Simulation summary

## Fe3Cu4 (space group R3), +3% biaxial strain in the (10-10) plane
PBEsol results
volume per atom: 12 Å³/atom

## Co1 Ga1 Ru1 Ta1 (space group F-43m), +2% biaxial strain in the (111) plane
HSE06 results
calculated energy band gap: 0.0 eV

## K2 O4 P1 Tl1 (space group Imm2)
HLE17 results
electron effective mass m*: 1.13 m_e

## C5 Cr1 Hf1 Ti3 (space group R3m)
PBEsol results
DOS within ~0.2 eV of EF: 0.307 states/eV per atom

## Ca2 Cu2 Ga1 La1 Se6 (space group Pm)
PBEsol results
E_form: -1.2 eV/atom

## Fe1 Pd8 Pt3 (space group P2/m)
PET-OMat-S (machine-learned potential) results
bulk modulus K: 155 GPa

## TlInF6 (space group R-3)
PBEsol results
E_form: -2.1 eV/atom

## Ge1 Nb1 Ni1 (space group P4/nmm)
MACE-MPA-0 (machine-learned potential) results
remark: without LO-TO splitting
highest phonon wavenumber at q = 0 (without LO–TO splitting): 285 cm⁻¹